Calculated properties

With ωB97M-V/SMD//B3LYP-D4, we obtain for the third transition state in the aqueous cleavage of the Si-O bond of SiF3-OSi(OSiH3)3 (a cluster model of SiO2) by water (3 further explicit waters, in pure water, associative path; at this point: H transfer) a Si-O Wiberg bond order (bond to the leaving group) of 0.42, an intrinsic atomic orbital (IAO) charge on the Si center of 2.01 e and an IAO charge on the leaving O of -0.91 e.
With ωB97M-V/SMD//B3LYP-D4, we obtain for the second transition state in the aqueous cleavage of the Si-O bond of Si(OSiH3)2(OH)-OSiH3 (a cluster model of SiO2) by F⁻ with NH4⁺ (3 further explicit waters, etchant at 1 mol/L, its parts already together, associative path; at this point: Si-O breaks) a Si-O Wiberg bond order (bond to the leaving group) of 0.18, an intrinsic atomic orbital (IAO) charge on the Si center of 1.95 e and an IAO charge on the leaving O of -1.03 e.
With ωB97M-V/SMD//B3LYP-D4, we obtain for the first transition state in the aqueous cleavage of the Si-O bond of Si(CH3)2(OH)-OH (a cluster model of a low-k organosilicate) by HF (3 further explicit waters, etchant at 1 mol/L, associative path; at this point: Si-F forms and 3 H transfers) a Si-O Wiberg bond order (bond to the leaving group) of 0.60, an intrinsic atomic orbital (IAO) charge on the Si center of 1.70 e, an IAO charge on the leaving O of -0.97 e and a Si-F WBO (bond being formed) of 0.30.
Calculations on the second TS of HF-promoted hydrolytic Si–O bond scission in aqueous Si(OSiH<sub>3</sub>)F<sub>2</sub>-OSiH<sub>3</sub> (a molecular model of SiO<sub>2</sub>) (3 further explicit waters, etchant at 1 mol/L, associative path; at this point: 2 H transfers) with ωB97M-V/SMD//B3LYP-D4 yield a Si-O Wiberg bond order (bond to the leaving group) of 0.69, an intrinsic atomic orbital (IAO) charge on the Si center of 1.95 e and an IAO charge on the leaving O of -1.02 e.
Calculations on the second transition state for Si–O bond cleavage in the SiO<sub>2</sub> cluster model Si(OSiH<sub>3</sub>)<sub>3</sub>-OSiH<sub>3</sub> by HF and H<sub>3</sub>O⁺ in aqueous solution (3 further explicit waters, etchant at 1 mol/L, its parts already together, associative path; at this point: H transfer) with ωB97M-V/SMD//B3LYP-D4 yield a Si-O Wiberg bond order (bond to the leaving group) of 0.47, an intrinsic atomic orbital (IAO) charge on the Si center of 1.90 e and an IAO charge on the leaving O of -0.91 e.
With ωB97M-V/SMD//B3LYP-D4, we obtain for the first transition state in the aqueous cleavage of the Si-O bond of Si(OH)3-OSn(OH)3 (a cluster model of a silicate of Sn) by HF2⁻ (3 further explicit waters, etchant at 1 mol/L, associative path; at this point: Si-F forms) a Si-O Wiberg bond order (bond to the leaving group) of 0.77, an intrinsic atomic orbital (IAO) charge on the Si center of 1.88 e, an IAO charge on the leaving O of -1.05 e and a Si-F WBO (bond being formed) of 0.27.
Calculations on the intermediate in the aqueous cleavage of the Si-O bond of Si(OH)-O at a corner of the cage Si4O6, whose other corners bear H (a cluster model of SiO2) by HF with H3O⁺ (3 further explicit waters, etchant at 1 mol/L, its parts already together, associative path; at this point: adduct) with ωB97M-V/SMD//B3LYP-D4 yield a Si-O Wiberg bond order (bond to the leaving group) of 0.65, an intrinsic atomic orbital (IAO) charge on the Si center of 1.91 e, an IAO charge on the leaving O of -1.01 e and a Wiberg bond index (WBI) for the new Si-F bond of 0.49.
Calculations on the first intermediate in the aqueous cleavage of the Si-O bond of Si(OH)3-OPO(OH)2 (a cluster model of phosphosilicate glass) by water (helped by H3PO4) (3 further explicit waters, etchant at 1 mol/L, associative path; at this point: adduct) with ωB97M-V/SMD//B3LYP-D4 yield a Si-O Wiberg bond order (bond to the leaving group) of 0.59, an intrinsic atomic orbital (IAO) charge on the Si center of 1.89 e and an IAO charge on the leaving O of -0.98 e.
Calculations on the first transition state in the aqueous cleavage of the Si-O bond of Si(OSiH3)2(OH)-OSiH3 (a cluster model of SiO2) by water (helped by F⁻) (3 further explicit waters, etchant at 1 mol/L, associative path; at this point: Si-O forms) with ωB97M-V/SMD//B3LYP-D4 yield a Si-O Wiberg bond order (bond to the leaving group) of 0.61, an intrinsic atomic orbital (IAO) charge on the Si center of 1.88 e, an IAO charge on the leaving O of -1.02 e and a Si-O WBO (bond being formed) of 0.22.
With ωB97M-V/SMD//B3LYP-D4, we obtain for the second transition state in the aqueous cleavage of the Si-O bond of Si(OSiH3)2(NH2)-OSiH3 (a cluster model of silicon oxynitride) by HF (3 further explicit waters, etchant at 1 mol/L, associative path; at this point: Si-O forms) a Si-O Wiberg bond order (bond to the leaving group) of 0.62, an intrinsic atomic orbital (IAO) charge on the Si center of 1.88 e, an IAO charge on the leaving O of -1.00 e and a Si-O WBO (bond being formed) of 0.08.
Calculations on TS1 for Si-O hydrolysis of Si(OH)<sub>3</sub>-OSiH<sub>3</sub> (SiO<sub>2</sub> cluster model) in water (4 further explicit waters, in pure water, associative path; at this point: Si-O forms and 2 H transfers) with ωB97M-V/SMD//B3LYP-D4 yield a Si-O Wiberg bond order (bond to the leaving group) of 0.57, an intrinsic atomic orbital (IAO) charge on the Si center of 1.86 e, an IAO charge on the leaving O of -1.04 e and a Si-O WBO (bond being formed) of 0.49.
With ωB97M-V/SMD//B3LYP-D4, we obtain for the fifth transition state in the aqueous cleavage of the Si-O bond of Si(CH2SiH3)(OH)2-OSiH3 (a cluster model of a low-k film or a silane's monolayer) by HF with H3O⁺ (3 further explicit waters, etchant at 1 mol/L, its parts already together, associative path; at this point: Si-O breaks) a Si-O Wiberg bond order (bond to the leaving group) of 0.18, an intrinsic atomic orbital (IAO) charge on the Si center of 1.85 e and an IAO charge on the leaving O of -0.88 e.
Calculations on the third transition state of the Si-O cleavage reaction in the aqueous etching of SiO<sub>2</sub> by HF (modeled with the Si(OSiH<sub>3</sub>)<sub>3</sub>-OSiH<sub>3</sub> cluster) (3 further explicit waters, etchant at 1 mol/L, associative path; at this point: Si-O breaks) with ωB97M-V/SMD//B3LYP-D4 yield a Si-O Wiberg bond order (bond to the leaving group) of 0.20, an intrinsic atomic orbital (IAO) charge on the Si center of 1.94 e and an IAO charge on the leaving O of -0.86 e.
With ωB97M-V/SMD//B3LYP-D4, we obtain for the fourth transition state in the aqueous cleavage of the Si-O bond of Si(OH)F2-OSiH3 (a cluster model of SiO2) by HF2⁻ (4 further explicit waters, etchant at 1 mol/L, associative path; at this point: Si-O breaks) a Si-O Wiberg bond order (bond to the leaving group) of 0.07, an intrinsic atomic orbital (IAO) charge on the Si center of 2.03 e and an IAO charge on the leaving O of -0.91 e.
With ωB97M-V/SMD//B3LYP-D4, we obtain for the intermediate in the aqueous cleavage of the Si-O bond of Si-OH at a corner of the cube Si8O12, whose other corners bear H (a cluster model of SiO2) by HF (3 further explicit waters, etchant at 1 mol/L, associative path; at this point: adduct) a Si-O Wiberg bond order (bond to the leaving group) of 0.48, an intrinsic atomic orbital (IAO) charge on the Si center of 1.90 e, an IAO charge on the leaving O of -0.72 e and a Wiberg bond index (WBI) for the new Si-F bond of 0.39.
Calculations on the first intermediate in the aqueous cleavage of the Si-O bond of SiF3-OSiH3 (a cluster model of SiO2) by water (helped by NH3) (3 further explicit waters, etchant at 1 mol/L, associative path; at this point: adduct) with ωB97M-V/SMD//B3LYP-D4 yield a Si-O Wiberg bond order (bond to the leaving group) of 0.70, an intrinsic atomic orbital (IAO) charge on the Si center of 2.02 e and an IAO charge on the leaving O of -1.03 e.
With ωB97M-V/SMD//B3LYP-D4, we obtain for the third transition state in the aqueous cleavage of the Si-O bond of Si(OH)F2-OSiH3 (a cluster model of SiO2) by HF with H3O⁺ (3 further explicit waters, etchant at 1 mol/L, its parts already together, associative path; at this point: Si-O breaks) a Si-O Wiberg bond order (bond to the leaving group) of 0.10, an intrinsic atomic orbital (IAO) charge on the Si center of 2.10 e and an IAO charge on the leaving O of -0.89 e.
Calculations on the second intermediate in the aqueous cleavage of the Si-O bond of Si(OSiH3)(OH)2-OSiH3 (a cluster model of SiO2) by water (3 further explicit waters, in pure water, associative path; at this point: adduct) with ωB97M-V/SMD//B3LYP-D4 yield a Si-O Wiberg bond order (bond to the leaving group) of 0.48, an intrinsic atomic orbital (IAO) charge on the Si center of 1.86 e and an IAO charge on the leaving O of -0.97 e.
Calculations on the first transition state in the aqueous cleavage of the Si-O bond of Si(NHSiH3)2(OH)-OSiH3 (a cluster model of silicon oxynitride) by water (helped by H3PO4) (3 further explicit waters, etchant at 1 mol/L, associative path; at this point: Si-O forms) with ωB97M-V/SMD//B3LYP-D4 yield a Si-O Wiberg bond order (bond to the leaving group) of 0.76, an intrinsic atomic orbital (IAO) charge on the Si center of 1.84 e, an IAO charge on the leaving O of -1.00 e and a Si-O WBO (bond being formed) of 0.09.
With ωB97M-V/SMD//B3LYP-D4, we obtain for the third transition state of the Si-O cleavage reaction in the aqueous etching of SiO<sub>2</sub> by HF (modeled with the Si(OSiH<sub>3</sub>)<sub>2</sub>(OH)-OH cluster) (3 further explicit waters, etchant at 1 mol/L, associative path; at this point: Si-O breaks) a Si-O Wiberg bond order (bond to the leaving group) of 0.23, an intrinsic atomic orbital (IAO) charge on the Si center of 1.95 e and an IAO charge on the leaving O of -0.73 e.
With ωB97M-V/SMD//B3LYP-D4, we obtain for the second intermediate in the aqueous cleavage of the Si-O bond of Si(OH)3-OTi(OH)3 (a cluster model of a silicate of Ti) by HF with H3O⁺ (3 further explicit waters, etchant at 1 mol/L, its parts already together, associative path; at this point: adduct) a Si-O Wiberg bond order (bond to the leaving group) of 0.69, an intrinsic atomic orbital (IAO) charge on the Si center of 1.93 e, an IAO charge on the leaving O of -0.85 e and a Wiberg bond index (WBI) for the new Si-F bond of 0.51.
Calculations on the first intermediate in the aqueous cleavage of the Si-O bond of SiF2-O in the ring SiF2O(SiH2O) (a cluster model of strained SiO2) by HF2⁻ (3 further explicit waters, etchant at 1 mol/L, associative path; at this point: adduct) with ωB97M-V/SMD//B3LYP-D4 yield a Si-O Wiberg bond order (bond to the leaving group) of 0.66, an intrinsic atomic orbital (IAO) charge on the Si center of 1.97 e and an IAO charge on the leaving O of -1.05 e.
With ωB97M-V/SMD//B3LYP-D4, we obtain for the third transition state of the Si-O cleavage reaction in the aqueous etching of SiO<sub>2</sub> by NH<sub>3</sub> (modeled with the Si(OH)<sub>2</sub>F-OSi(OH)<sub>3</sub> cluster) (3 further explicit waters, etchant at 1 mol/L, associative path; at this point: 3 H transfers) a Si-O Wiberg bond order (bond to the leaving group) of 0.49, an intrinsic atomic orbital (IAO) charge on the Si center of 1.84 e and an IAO charge on the leaving O of -0.99 e.
Calculations on the first transition state for Si-O bond cleavage by HF with H<sub>3</sub>O⁺ in the SiO<sub>2</sub> cluster model Si(OH)<sub>3</sub>-OSi(OH)F<sub>2</sub> in water (3 further explicit waters, etchant at 1 mol/L, its parts already together, associative path; at this point: Si-F forms and 2 H transfers) with ωB97M-V/SMD//B3LYP-D4 yield a Si-O Wiberg bond order (bond to the leaving group) of 0.67, an intrinsic atomic orbital (IAO) charge on the Si center of 1.94 e, an IAO charge on the leaving O of -1.02 e and a Si-F WBO (bond being formed) of 0.21.
Calculations on the intermediate in the aqueous cleavage of the Si-O bond of Si(OH)-O at a corner of the cage Si4O6, whose other corners bear H (a cluster model of SiO2) by HF2⁻ (3 further explicit waters, etchant at 1 mol/L, associative path; at this point: adduct) with ωB97M-V/SMD//B3LYP-D4 yield a Si-O Wiberg bond order (bond to the leaving group) of 0.47, an intrinsic atomic orbital (IAO) charge on the Si center of 1.90 e, an IAO charge on the leaving O of -1.03 e and a Wiberg bond index (WBI) for the new Si-F bond of 0.52.
With ωB97M-V/SMD//B3LYP-D4, we obtain for the first transition state in the aqueous cleavage of the Si-O bond of Si(OSiH3)F2-OSiH3 (a cluster model of SiO2) by acid hydrolysis with H3O⁺ (3 further explicit waters, etchant at 1 mol/L, associative path; at this point: Si-O forms) a Si-O Wiberg bond order (bond to the leaving group) of 0.75, an intrinsic atomic orbital (IAO) charge on the Si center of 2.01 e, an IAO charge on the leaving O of -1.01 e and a Si-O WBO (bond being formed) of 0.20.
With ωB97M-V/SMD//B3LYP-D4, we obtain for aqueous Si(OCH3)2(CH2OC(O)(C(CH3)(=CH2)))-OCH3 (before any attack on the bond shown by the dash) a Si-O Wiberg bond order (bond to the leaving group) of 0.76, an intrinsic atomic orbital (IAO) charge on the Si center of 1.80 e, an IAO charge on the leaving O of -0.76 e, an orbital energy of the HOMO of -9.866 eV and a LUMO energy level (E<sub>LUMO</sub>, potentially a diffuse state) of 0.704 eV.
Calculations on the second intermediate in the aqueous cleavage of the Si-O bond of Si(OH)3-OH by HF with acetic acid (3 further explicit waters, etchant at 1 mol/L, its parts already together, associative path; at this point: adduct) with ωB97M-V/SMD//B3LYP-D4 yield a Si-O Wiberg bond order (bond to the leaving group) of 0.70, an intrinsic atomic orbital (IAO) charge on the Si center of 1.94 e, an IAO charge on the leaving O of -0.88 e and a Wiberg bond index (WBI) for the new Si-F bond of 0.51.
Calculations on the first transition state in the aqueous cleavage of the Si-O bond of Si(OSiH3)F2-OSiH3 (a cluster model of SiO2) by HF with acetic acid (3 further explicit waters, etchant at 1 mol/L, its parts already together, associative path; at this point: Si-F forms) with ωB97M-V/SMD//B3LYP-D4 yield a Si-O Wiberg bond order (bond to the leaving group) of 0.74, an intrinsic atomic orbital (IAO) charge on the Si center of 2.02 e, an IAO charge on the leaving O of -1.01 e and a Si-F WBO (bond being formed) of 0.20.
With ωB97M-V/SMD//B3LYP-D4, we obtain for the first transition state for Si-O bond cleavage by HF with H<sub>3</sub>O⁺ in the SiO<sub>2</sub> cluster model Si(OSiH<sub>3</sub>)<sub>2</sub>(OCH<sub>3</sub>)-OSiH<sub>3</sub> in water (3 further explicit waters, etchant at 1 mol/L, its parts already together, associative path; at this point: Si-F forms and 3 H transfers) a Si-O Wiberg bond order (bond to the leaving group) of 0.77, an intrinsic atomic orbital (IAO) charge on the Si center of 1.92 e, an IAO charge on the leaving O of -1.00 e and a Si-F WBO (bond being formed) of 0.16.
Calculations on the second saddle point along the reaction coordinate for Si–O cleavage by OH⁻ in water (SiO<sub>2</sub> modeled as a Si(OSiH<sub>3</sub>)<sub>2</sub>Cl-OSiH<sub>3</sub> cluster) (3 further explicit waters, etchant at 1 mol/L, associative path; at this point: Si-O breaks and H transfer) with ωB97M-V/SMD//B3LYP-D4 yield a Si-O Wiberg bond order (bond to the leaving group) of 0.18, an intrinsic atomic orbital (IAO) charge on the Si center of 1.73 e and an IAO charge on the leaving O of -1.05 e.
With ωB97M-V/SMD//B3LYP-D4, we obtain for the second intermediate in the aqueous cleavage of the Si-O bond of Si(OSiH3)F2-OSiH3 (a cluster model of SiO2) by two HF (3 further explicit waters, etchant at 1 mol/L, its parts already together, associative path; at this point: adduct) a Si-O Wiberg bond order (bond to the leaving group) of 0.43, an intrinsic atomic orbital (IAO) charge on the Si center of 2.03 e and an IAO charge on the leaving O of -0.85 e.